Calculated properties

AuGaSn (F-43m); DFT (PBEsol); cell volume per atom: 21.8 Å3/atom
CdHg₃Tl₄Cl₄ (I-42m); PET-OMat-S (machine-learned potential); cell volume per atom: 32.7 Å3/atom
Ti4SnN2O (P-6m2); r2SCAN meta-GGA; cell volume per atom: 12.0 Å3/atom
PbLaAuSeTe₂ (Cmcm); HSE06 hybrid DFT; cell volume per atom: 29.7 Å3/atom